## amorphous InGaZnO4 quenched at 270 K/ps, O atom (bonded to 2 In and 1 Zn; to 2 In and 2 Zn without the defect; 3.62 Å from the defect) at interstitial H (charge +1; as a hydroxyl; nearest metals Zn at 2.4 Å, Zn at 2.6 Å, In at 2.7 Å, Ga at 3.0 Å and In at 3.0 Å)
HSE06 on r2SCAN geometries results
remark: such values missed their lab check; a learned potential made the glass; includes a lasting rearrangement of the glass
quadrupole coupling C_Q of ¹⁷O: 5.22 MHz